{"formula": "diffusion of the pair of substitutional S and a vacancy on Si sites along the (211) twin boundary in C11b MoSi2", "xc": "r2SCAN meta-GGA", "remark": "not checked against measurements", "point-defect segregation energy from bulk MoSi2 (negative if exothermic) [eV]": -1.46}